{"formula": "amorphous SiO2 with 4.1 OH per nm²", "case": "band of the symmetric Si-O stretch of O bonded to two Si (mixed with the rock of CH3 bonded to Si; motion of the slab's own bonds; 2 modes per cell) at the reacting site after the step O-H* + O-SiMe2(NMe2)* → (O)2SiMe2* + HNMe2 (earlier: SiMe2(NMe2)2 binds at O-H and loses NMe2 as HNMe2), 1.5 nm² cell", "xc": "rev-vdW-DF2", "remark": "one small patch, and a learned potential made the glass; the product may have lower forms", "mean length of the stretching bonds [Å]": 1.669}